Computed values

In₄GaP₅ (space group No. 44)
functional: DFT-r2SCAN
hole mass (harmonic mean over directions): 0.195 m_e

ZnGa₂S₂Te₂ (space group No. 1)
functional: DFT-r2SCAN
hole mass (harmonic mean over directions): 0.560 m_e

Na₂AgAsS₄ (space group No. 82)
functional: DFT-r2SCAN
hole mass (harmonic mean over directions): 1.242 m_e

KHI₂ (space group No. 140)
functional: HLE17
remark: doubtful
hole mass (harmonic mean over directions): 1.073 m_e

CsAlTe2 (space group Ama2)
functional: DFT-PBEsol
remark: doubtful
hole mass (harmonic mean over directions): 1.012 m_e

YFI₂ (space group No. 194)
functional: rVV10
hole mass (harmonic mean over directions): 0.639 m_e
shear modulus (Hill average): 14.84 GPa
Young's modulus (Hill average): 38.46 GPa
elastic constant C11: 82.54 GPa
elastic constant C12: 36.62 GPa

CsRbLi2Br4 (space group Amm2)
functional: DFT-r2SCAN
remark: doubtful
hole mass (harmonic mean over directions): 1.290 m_e

Hf3S3Se2Te (space group R3)
functional: r2SCAN+D3(BJ)
hole mass (harmonic mean over directions): 0.289 m_e

ZnSnO3 (space group C2/m)
functional: DFT (LDA)
remark: doubtful
hole mass (harmonic mean over directions): 2.687 m_e

CaIn₂O₄ (space group No. 63)
functional: r2SCAN+D4
remark: doubtful
hole mass (harmonic mean over directions): 1.304 m_e

Sn₄S₅Se₃ (space group No. 6)
functional: OFR2
hole mass (harmonic mean over directions): 0.664 m_e

Ca₃GeN₃ (space group No. 148)
functional: DFT-PBEsol
hole mass (harmonic mean over directions): 1.391 m_e
shear modulus (Hill average): 54.23 GPa
Young's modulus (Hill average): 132.8 GPa
elastic constant C11: 159.9 GPa
elastic constant C12: 42.09 GPa

CsInTe₂ (space group No. 5)
functional: DFT-PBEsol
hole mass (harmonic mean over directions): 0.406 m_e
shear modulus (Hill average): 3.85 GPa
Young's modulus (Hill average): 10.19 GPa
Poisson's ratio (Hill average): 0.323
longitudinal speed of sound in a polycrystal: 1.865 km/s

MgCd2HgSeTe3 (space group Cm)
functional: DFT-PBEsol
hole mass (harmonic mean over directions): 0.170 m_e
shear modulus (Hill average): 12.96 GPa
Young's modulus (Hill average): 35.20 GPa
highest zone-centre vibration of the computed cell: 266.6 cm⁻¹
energy of mixing from MgCd3SeTe3 and MgHg3SeTe3 in the Cm structure: -0.544 meV/atom
Poisson's ratio (Hill average): 0.359

BaPb₂Br₅Cl (space group No. 8)
functional: DFT-r2SCAN
remark: doubtful
hole mass (harmonic mean over directions): 4.652 m_e

AuH4WNS4 (space group I-4)
functional: vdW-DF2
remark: doubtful
hole mass (harmonic mean over directions): 3.046 m_e

GeSbSe₃ (space group No. 148)
functional: r2SCAN+D3(BJ)
hole mass (harmonic mean over directions): 0.390 m_e
highest zone-centre vibration of the computed cell: 322.0 cm⁻¹

vacancy-ordered double perovskite Cs₂ZrBr₆ (space group No. 225)
functional: DFT (LDA)
remark: doubtful
hole mass (harmonic mean over directions): 1.014 m_e

SrMgZn2H8 (space group Cmmm)
functional: GLLB-SC
hole mass (harmonic mean over directions): 0.699 m_e

SrO₃ (space group No. 41)
functional: WC
hole mass (harmonic mean over directions): 2.091 m_e
shear modulus (Hill average): 16.87 GPa
Young's modulus (Hill average): 46.45 GPa
Poisson's ratio (Hill average): 0.377
longitudinal speed of sound in a polycrystal: 4.642 km/s

Cd₃HgZn₃Se₇ (space group No. 160)
functional: DFT-r2SCAN
hole mass (harmonic mean over directions): 0.256 m_e

In₄AlP₅ (space group No. 44)
functional: r2SCAN+D3(BJ)
hole mass (harmonic mean over directions): 0.243 m_e

Rb₃AuI₂ (space group No. 71)
functional: WC
hole mass (harmonic mean over directions): 3.780 m_e

MgCu₂Se₂ (space group No. 166)
functional: TASK
hole mass (harmonic mean over directions): 0.630 m_e

HIrS2 (space group P3m1)
functional: PBEsol+SOC
remark: doubtful
hole mass (harmonic mean over directions): 1.050 m_e

Cs₂PdBr₃Cl (space group No. 38)
functional: EV93
remark: doubtful
hole mass (harmonic mean over directions): 4.668 m_e

Zr₄Pt₄PbGeSn₂ (space group No. 8)
functional: optB86b-vdW
hole mass (harmonic mean over directions): 0.412 m_e

La₂CN₂O₂ (space group No. 164)
functional: DFT-PBEsol
remark: doubtful
hole mass (harmonic mean over directions): 2.357 m_e

Sn₂Ge₂STe₂Se (space group No. 6)
functional: rVV10
hole mass (harmonic mean over directions): 0.749 m_e
shear modulus (Hill average): 13.05 GPa
Young's modulus (Hill average): 33.60 GPa
highest zone-centre vibration of the computed cell: 235.7 cm⁻¹
energy of mixing from Sn2Ge2SSe3 and Sn2Ge2STe3 in the Pm structure: 16.73 meV/atom
Poisson's ratio (Hill average): 0.287

Cs2AgRhF6 (space group Fm-3m)
functional: r2SCAN-L
remark: doubtful
hole mass (harmonic mean over directions): 7.130 m_e

In2B3N5 (space group I-4m2)
functional: DFT (LDA)
remark: doubtful
hole mass (harmonic mean over directions): 0.457 m_e

Cs2SbOCl5 (space group I4mm)
functional: DFT-r2SCAN
remark: doubtful
hole mass (harmonic mean over directions): 8.177 m_e